DFT results

- KFe2As2 (I4/mmm): SevenNet-0 (machine-learned potential) atomic volume 19.9 Å3/atom
- Al4As3PO16 (I-4), +1.5% uniaxial strain along [001]: DFT-PBE atomic volume 16.8 Å3/atom